Q: What does r²SCAN give for substitutional Na on the B site in c-BN (net charge -2 e)?
A: The on-site force constant of Na (in any direction) is 24.0 eV/Å².